Crystal  System  Theory  Remark  Result
amorphous SiO2 with 4.1 Si-CH3 per nm²  butanethiol adsorbed, 1.45 nm² cell, gas at 10 Pa  transition-state theory on r²SCAN+rVV10  not checked against measurements; one patch of a glass that a learned potential made; the slab may have a lower form  log₁₀ of the equilibrium fractional surface coverage of the undissociated molecule at 250 °C, reactions excluded -8.0
amorphous Al2O3 surface with an OH density of 7.2 nm⁻²  WCl5 adsorbed on a full inhibitor layer of acetylacetone (enol) (bound by Hacac + OH* → C5H7O2* + H2O; 3.6 per nm²), less one molecule per cell,, 1.11 nm² surface unit cell, gas-phase pressure of 10 Pa  transition-state theory on rev-vdW-DF2//r²SCAN+rVV10  not checked against measurements; one patch of a glass that a learned potential made; the slab has a lower form; with estimated vibrations  log₁₀ of the equilibrium fractional surface coverage of the undissociated molecule at 400 °C, reactions excluded -8.3